Computed values

compound & case & functional & remark & ΔE_des of the etch product [eV] \\
\hline
pristine NiO(100) surface & reaction NiCl2(py)* + 2 H* (on O) → Ni vacancy holding 2 H + NiCl2(py)(g) (py = pyridine) at a top Ni atom (originally bonded to 5 O), 1.38 nm² cell & r²SCAN+rVV10 & not checked against measurements & 3.24 \\
fluorinated monoclinic HfO2(-111), with 18.3 F per nm² & reaction Hf(C2H5)4* → Hf vacancy + Hf(C2H5)4(g) at a top Hf atom (originally bonded to 6 F; already out on the surface, 6.3 Å from its lattice site), in a rebuilt form of the surface, 1.31 nm² cell & RPBE//r²SCAN+rVV10 & not checked against measurements; includes a rearrangement of the surface; the surface has many rebuilt forms, and lower ones may exist; the surface is metastable, as it has a lower form & -0.43 \\
GaF3(01-12) at its fivefold site & reaction Ga(DME)* + 3 F* → Ga vacancy + GaF3(DME)(g) (DME = 1,2-dimethoxyethane) at a top Ga atom (originally bonded to 5 F), 2.01 nm² cell & rev-vdW-DF2//r²SCAN+rVV10 & not checked against measurements & 4.07 \\
amorphous HfF4 & reaction Hf(OCH3)4* → Hf vacancy + Hf(OCH3)4(g) at a top Hf atom (originally bonded to 6 F), 1.39 nm² cell & RPBE//r²SCAN+rVV10 & not checked against measurements; a state may be metastable; one site of one small amorphous model & 0.59 \\
HfF4(-111) & reaction Hf(CH3)3* + F* → Hf vacancy + HfF(CH3)3(g) at a top Hf atom (originally bonded to 6 F), 1.78 nm² cell & ωB97M-V//r²SCAN+rVV10 & not checked against measurements & 2.15 \\
ScF3(100) at its fivefold site & reaction Sc(THF)* + 3 F* → Sc vacancy + ScF3(THF)(g) at a top Sc atom (originally bonded to 5 F), 1.62 nm² cell & r²SCAN+rVV10 & not checked against measurements; includes a rearrangement of the surface; the vacancy's form may be peculiar to r2SCAN+rVV10 & 5.73 \\
β-ZrF4(100) with one added ZrF4 unit & reaction Zr(NH2)* + 3 F* → ZrF3(NH2)(g) at the added Zr atom (originally bonded to 6 F), 1.54 nm² cell & ωB97M-V//r²SCAN+rVV10 & not checked against measurements & 2.53 \\
(10-10) surface of LaCl3 & reaction La(SCH3)3* → La vacancy + La(SCH3)3(g) at a top La atom (originally bonded to 8 Cl), 1.96 nm² cell & ωB97M-V//r²SCAN+rVV10 & not checked against measurements & 6.70 \\